DFT (r2SCAN) gives a neutral Ge vacancy (V(Ge)) in BaAlGe in #187 (pure-element reservoirs, 24-atom supercell) a defect formation energy of 2.65 eV.